Calculated properties

At the DFT-r2SCAN level, S segregated at the Σ7 (321)[-111] symmetric tilt grain boundary in fcc Cu (most stable solute configuration, Γ = 1/0.96 atoms/nm²) shows a shortest S-Cu distance from the solute of 2.29 Å, a Bader charge of the S solute of -0.81 e and a Voronoi volume of the S solute of 11.4 Å³.